DFT results

PET-MAD-S 1.6+D3(BJ) (machine-learned potential) gives trigonal Te a wavenumber of the lowest-lying optical phonon at the Brillouin zone centre (negative if imaginary) of 85.95 cm⁻¹.